Simulation summary

When Ti$_{2}$TaNbN$_{4}$ (space group R3m) (under biaxial strain of +0.8% in the (0001) plane) is calculated with PET-OMAD-S (machine-learned potential), the strain energy is 1.374 meV atom⁻¹ and the average in-plane normal stress (+ tensile, − compressive) is 2.712 GPa.